Computed values

The neutral $\mathrm{Al_{Ni}}$ defect (12-fold site) in Ni$_2$Al$_5$ (space group P6$_3$/mmc, No. 194) (28-atom cell, Ni-rich) was studied in DFT-LDA (remark: doubtful: it includes the strain energy of another functional's geometry), where its formation enthalpy equals 2.53 eV. F substituting for O (next to 2 Al) in ScAlO3 (space group R32) (16.7% F) was studied in DFT (PBE), where its total spin magnetic moment of the cell equals 1 μ_B and its maximum local spin moment equals 0.394 μ_B. Within DFT-LDA, YScAlN3 (space group C2/m) (remark: doubtful: it includes the strain energy of another functional's geometry) is found to have an E$_f$ of -1.82 eV/atom. a beta′-CuZn(110) slab (12.4 Å film) was studied in DFT (PBE) (remark: doubtful: it includes the strain energy of another functional's geometry), where its surface energy γ equals 1.44 J m⁻². The neutral $\mathrm{Vac_{Te}}$ defect in a sheet of gallium germanium telluride (24-atom cell) was studied in HSE03 (remark: doubtful), where its electron affinity equals 4.52 eV. The neutral $\mathrm{Vac_{Al}}$ defect in ordered Sc$_{0.75}$Al$_{0.25}$N (space group R-3m, No. 166) (32-atom cell) was studied in DFT (PBE) (remark: doubtful: the moment doesn't fit the electron count, so bands are partly filled on this k-mesh), where its total spin magnetic moment of the cell equals 1.482 μ_B and its maximum local spin moment equals 0.255 μ_B. A (0001) film of AgCu3O2 (about 12 Å thick (on the ordered crystal's own axes), with Se for the outermost O) was studied in DFT-LDA, where its computed E$_g$^dir equals 0.947 eV. The $\mathrm{Si_{Al}}$ defect in alpha-lithium aluminum oxide (space group R-3m, No. 166) (under -0.75% of biaxial strain in the (0001) plane ({111} on the underlying cubic axes), 1 in 7) was studied in DFT (PBEsol), where its ΔE$_{sub}$ equals 5.19 eV. NaMoO$_2$ (space group R-3m, No. 166) was studied in DFT (PBEsol), where its average volume per atom equals 10.2 A^3/atom. Within PET-OMat-S (machine-learned potential), GeC$_7$ (space group P-43m, No. 215) is found to have an average volume per atom of 7.2 A^3/atom. a K$_2$Pb$_2$Si$_2$O$_7$(10-10) slab (space group P-3, No. 147) (5.0 Å film) was studied in HSE06+D3(BJ), where its VBM depth below vacuum equals 5.59 eV. an ordered Si$_{0.75}$Ge$_{0.25}$(010) slab (space group Imm2, No. 44) (12.9 Å film, hydrogen-capped) was studied in DFT (PBE), where its electron affinity equals 3.90 eV.